cesium copper beryllium fluoride (Cs2CuBeF6) (No. 11)
functional: DFT-r2SCAN
cell volume per atom: 20.1 Å^3/atom

lithium tantalum oxide (Li5TaO5) (No. 82)
functional: DFT-r2SCAN
cell volume per atom: 8.9 Å^3/atom